r2SCAN+rVV10 predicts that InSnS3 in P-31m has a volume of 24.6 Å³ per atom.